OH-covered a-SiO2 with 4.1 OH nm⁻², reaction O-H* + Si(nPr)Cl3 → O-SiCl3* + C3H8 (first ligand exchange), lateral cell area of 1.45 nm²
functional: r2SCAN+rVV10
remark: one patch of a glass that a learned potential made
Bader charge of the reacting O atom at the transition state: -1.57 e
Bader charge of the reacting H atom at the transition state: 0.55 e
Bader charge of the reacting Si atom at the transition state: 3.02 e
Bader charge of the reacting C atom at the transition state: -0.67 e

OH-covered a-HfO2 with 6.7 OH nm⁻², reaction O-H* + SiMe3(NMe2) → O-SiMe3* + HNMe2 (first ligand exchange), lateral cell area of 1.19 nm²
functional: r2SCAN+rVV10
remark: one patch of a glass that a learned potential made; the saddle covers only part of the step
Bader charge of the reacting O atom at the transition state: -1.39 e
Bader charge of the reacting H atom at the transition state: 0.46 e
Bader charge of the reacting Si atom at the transition state: 2.95 e
Bader charge of the reacting N atom at the transition state: -1.29 e

amorphous Al2O3 with 7.2 OH per nm², reaction Mo(cht)(CO)3 → Mo(cht)(CO)2* + CO (Mo(cht)(CO)3 = tricarbonyl(cycloheptatriene)molybdenum) at a full inhibitor layer of acetylacetone (enol) (bound by Hacac + OH* → C5H7O2* + H2O; 3.6 per nm²), less one molecule per cell,, 1.11 nm² cell
functional: r2SCAN+rVV10
remark: an unconfirmed saddle; one patch of a glass that a learned potential made; the slab has a lower form
Bader charge of the reacting O atom at the transition state: -1.36 e
Bader charge of the reacting Mo atom at the transition state: 1.40 e
Bader charge of the reacting C atom at the transition state: 1.13 e